gaseous ZrCl3(NSi2H6)⁺, doublet, cation of: trichloro(disilylamido)zirconium | ωB97X-D3(BJ) | ZPE: 1.620 eV
gaseous Al(OiPr)2, name: diisopropoxoaluminium | ωB97X-D3(BJ) | ZPE: 5.391 eV
gaseous GaCl3(SMe2)⁻, doublet, in loosely held pieces, anion of: trichloro(dimethyl sulfide)gallium | ωB97X-D3(BJ) | ZPE: 2.188 eV
gaseous GaH2(OMe)⁻, doublet, anion of: dihydrido(methoxo)gallium | ωB97X-D3(BJ) | ZPE: 1.430 eV | lowest harmonic vibrational frequency: 100 1/cm | highest harmonic vibrational frequency: 2971 1/cm
gaseous RhClBr⁺, triplet, cation of: bromochlororhodium | ωB97X-D3(BJ) (remark: a ground state's spin is unsure) | ZPE: 0.059 eV
gaseous Ru(CO)4(NMe3)⁺, doublet, cation of: tetracarbonyl(trimethylamine)ruthenium | ωB97X-D3(BJ) | ZPE: 4.315 eV
gaseous GaMe(nBu), name: butyl(methyl)gallium | ωB97X-D3(BJ) | ZPE: 4.301 eV
gaseous Ta(SH)5⁺, doublet, cation of: pentakis(sulfanyl)tantalum | ωB97X-D3(BJ) | ZPE: 1.306 eV
gaseous AlH(iBu)⁻, singlet, anion of: hydrido(isobutyl)aluminium | ωB97X-D3(BJ) | ZPE: 3.404 eV
gaseous AlMe2(NiPr2)⁻, doublet, anion of: (diisopropylamido)dimethylaluminium | ωB97X-D3(BJ) (remark: the ion is at best metastable) | ZPE: 7.230 eV
gaseous BBrI⁻, singlet, anion of: bromoiodoboron | ωB97X-D3(BJ) | ZPE: 0.059 eV
gaseous GeCl3(dmp), name: trichloro(3-dimethylaminopropyl)germane | ωB97X-D3(BJ) | ZPE: 4.764 eV
gaseous AlMe(Me-amd)⁺, singlet, cation of: (N,N'-dimethylacetamidinato)(methyl)aluminium | ωB97X-D3(BJ) | ZPE: 4.616 eV
gaseous SiMe2Ph⁻, singlet, anion of: dimethyl(phenyl)silicon | ωB97X-D3(BJ) | ZPE: 4.449 eV
gaseous Al(iBu)Cl2⁻, doublet, anion of: dichloro(isobutyl)aluminium | ωB97X-D3(BJ) | ZPE: 3.380 eV
gaseous BMe3(NCMe), name: (acetonitrile)trimethylboron | ωB97X-D3(BJ) | ZPE: 4.442 eV
gaseous BiH3⁻, doublet, anion of: bismuth trihydride | ωB97X-D3(BJ) (remark: the ion is at best metastable) | ZPE: 0.344 eV
gaseous Si(iPr)Cl3⁺, doublet, cation of: trichloro(isopropyl)silane | ωB97X-D3(BJ) | ZPE: 2.660 eV
gaseous NbMe4⁺, singlet, cation of: tetramethylniobium | ωB97X-D3(BJ) | ZPE: 3.764 eV
gaseous SiH3(CF3)⁺, doublet, cation of: (trifluoromethyl)silane | ωB97X-D3(BJ) (remark: the ion is at best metastable) | ZPE: 1.032 eV | lowest harmonic vibrational frequency: 38 1/cm | highest harmonic vibrational frequency: 2351 1/cm
gaseous LuF, name: lutetium monofluoride | ωB97X-D3(BJ) | ZPE: 0.038 eV | vibrational wavenumber in the harmonic approximation: 607 1/cm
gaseous Sr(O2CH)2⁺, doublet, rearranged, cation of: bis(formato)strontium | ωB97X-D3(BJ) | ZPE: 1.200 eV
gaseous WH2Cl4⁺, doublet, rearranged, cation of: tetrachlorodihydridotungsten | ωB97X-D3(BJ) | ZPE: 0.539 eV | lowest harmonic vibrational frequency: 78 1/cm | highest harmonic vibrational frequency: 4223 1/cm
gaseous InF3(PMe3), name: trifluoro(trimethylphosphine)indium | ωB97X-D3(BJ) | ZPE: 3.278 eV